Computed values

Q: What does PBE give for Fe₂MnP₂ [I4/mmm, #139]?
A: The volume is 12.3 Å³ per atom.

Task: estimate the r²SCAN+rVV10 result for SrMnSbAs [Imm2].
Answer: volume 25.3 Å³ per atom